Q: What does PBEsol on HSE06 geometries give for a complex of a substitutional oxygen impurity at the carbon site and a substitutional phosphorus impurity at the silicon site in 4H-SiC (4H polytype, charge +2, spin 1/2, on the hexagonal site of C and the quasi-cubic site of Si, about Cs symmetry, nucleus: C with 1 P at 1.78 Å and 3 Si at 1.91 to 1.93 Å, 1.78 Å from the atom with the most spin, mean of 3 alike)?
A: The isotropic HFCC for ¹³C is 4.52 MHz, the dipolar part of the ¹³C hyperfine interaction, (A∥ − A_iso)/2 is 6.53 MHz and the Voronoi atomic spin population ρ is 0.064 electrons.